{"formula": "Ba2SiSe4", "sg": "P21/m", "case": "at 300 K", "xc": "r2SCAN+rVV10", "frequency below which heat is carried (50%) [cm-1]": 29, "frequency below which heat is carried (90%) [cm-1]": 106}
{"formula": "Ag2SnF7", "sg": "C2/c", "xc": "HSE", "electronic permittivity": 5.39, "refractive index": 2.32, "birefringence": 1.711, "reflectance below the gap": 0.158, "electronic polarisability [Å³ per formula unit]": 19.1}